Task: estimate the HSE result for a Pb dopant on a Ge site (Pb_Ge) in orthorhombic Cu2GeS3 (space group Imm2) (1 in 5) (remark: doubtful: it includes the strain energy of another functional's geometry).
Answer: ΔE_sub 1.15 eV

Task: estimate the AM05 result for a Sn dopant on a Ga site (Sn_Ga) in cubic NbCr4Ga (space group F-43m) (1 in 4).
Answer: ΔE_sub 0.23 eV

Task: estimate the SevenNet-l3i5 (machine-learned potential) result for an Al dopant on a Fe site (Al_Fe) (next to 4 Fe, 4 Ni and 4 Pt) in orthorhombic Fe3CoPt2Ni2 (space group Pmmm) (1 in 12).
Answer: ΔE_sub -2.06 eV

Task: estimate the SevenNet-l3i5 (machine-learned potential) result for a Zr dopant on a Sn site (Zr_Sn) in rock salt SnTe (space group Fm-3m) (1 in 16).
Answer: ΔE_sub -0.72 eV

Q: What does HSE give for an As dopant on a Te site (As_Te) (4-fold site) in monoclinic AuInTe2 (space group P2_1) (1 in 16) (remark: doubtful: it includes the strain energy of another functional's geometry)?
A: The ΔE_sub is 1.00 eV.

Task: estimate the GGA-PBEsol result for Cl substituting for Se in a sheet of TeSe2 (1 in 24).
Answer: ΔE_sub -0.18 eV

Q: What does r²SCAN give for a Sn dopant on a Si site (Sn_Si) in orthorhombic K2SiAs2 (space group Ibam) (1 in 10)?
A: The ΔE_sub is 0.39 eV.

Q: What does PET-OMat-S (machine-learned potential) give for a Ge dopant on an As site (Ge_As) (site 1 of 3) in monoclinic In2Ga4As5Sb (space group C2) (1 in 10)?
A: The ΔE_sub is 0.86 eV.